Computed values

Q: What does PBEsol give for PtCdGa4Bi4 (space group C222) (at 4.5 GPa)?
A: The length of lattice vector a is 6.442 angstrom, the lattice constant b is 11.55 angstrom, the cell length c is 6.202 angstrom, the density is 10.24 g/cm^3, the mean NN distance is 2.756 angstrom and the average of the 8 shortest interatomic distances from the Pt site is 2.754 angstrom.

Q: What does PBE give for BaSrTi$_{2}$Se$_{6}$ (space group P4/mmm) (under 4 GPa pressure)?
A: The length of lattice vector a is 4.959 angstrom, the cell length c is 9.899 angstrom, the density is 5.420 g/cm^3, the mean NN distance is 2.677 angstrom, the shortest bond length from Ti to its first coordination sphere is 2.463 angstrom and the longest Ti–X distance (X = first-shell neighbor) is 2.486 angstrom.

Q: What does PBE give for Hf$_{2}$ZrGeO$_{8}$ (space group P$\bar{4}$m2) (under 1.5 GPa pressure)?
A: The length of lattice vector a is 3.533 angstrom, the cell length c is 10.63 angstrom, the density is 8.118 g/cm^3 and the mean NN distance is 2.013 angstrom.

Q: What does PBE give for PbCdF$_{4}$ (space group P4/mmm) ([110] axis strained uniaxially by +3%)?
A: The length of lattice vector a is 4.072 angstrom, the cell length c is 5.771 angstrom, the density is 6.871 g/cm^3, the mean NN distance is 2.457 angstrom, the shortest bond length from Cd to its first coordination sphere is 2.436 angstrom and the longest Cd–X distance (X = first-shell neighbor) is 2.436 angstrom.

Task: estimate the LDA result for SC16 GaAs (space group Pa-3) (-1.5% biaxial strain in the (111) plane).
Answer: length of lattice vector a 6.844 angstrom, density 5.997 g/cm^3, mean NN distance 2.411 angstrom, shortest bond length from As to its first coordination sphere 2.409 angstrom, longest As–X distance (X = first-shell neighbor) 2.475 angstrom and strain along the (111) plane normal 0.949 %
Experimentally, unstrained GaAs (cubic, F-43m) has a density of 5307 kg/m³, or 5.307 g/cm³ (single crystal).

Q: What does LDA give for Fe3Co (space group Cmmm) (-0.75% uniaxial strain along [001])?
A: The length of lattice vector a is 2.755 angstrom, the lattice constant b is 3.897 angstrom, the cell length c is 7.739 angstrom, the density is 9.053 g/cm^3, the mean NN distance is 2.374 angstrom and the shortest bond length from Co to its first coordination sphere is 2.372 angstrom.

Task: estimate the PBEsol result for Mn$_{2}$AlSb$_{3}$ (space group P$\bar{6}$m2) (under 9 GPa pressure).
Answer: length of lattice vector a 4.132 angstrom, cell length c 7.136 angstrom, density 7.902 g/cm^3, mean NN distance 2.455 angstrom and average distance from the Sb site to its first coordination shell 2.811 angstrom

Task: estimate the r²SCAN result for a 2D sheet of aluminium monoselenide.
Answer: length of lattice vector a 3.764 angstrom, lattice constant b 9.980 angstrom, mean NN distance 2.452 angstrom and height difference Δz between the highest and lowest atoms 3.180 angstrom